First-principles data

[transition-state theory on rev-vdW-DF2//r²SCAN+rVV10] amorphous Si3N4 surface with 4.3 NH2 nm⁻² and 4.3 NH nm⁻², reaction N-H* + MoCl5 → N-MoCl4* + HCl at a full inhibitor layer of CF3COOH (bound by CF3COOH + NH2* → C2O2F3* + NH3; 3.4 per nm²), less one molecule per cell,, 1.16 nm² slab cell, gas phase at 10 Pa (remark: not checked against measurements; its edge-sharing tetrahedra may be unusually reactive; one patch of a glass that a learned potential made; the slab has a lower form; with estimated vibrations): log10 of net reaction events per site per second at 250 °C, disregarding competing reactions = -4.4, log10 of net reaction events per site per second at 400 °C, disregarding competing reactions = -3.7, log10 of net reaction events per site per second at 550 °C, disregarding competing reactions = -3.2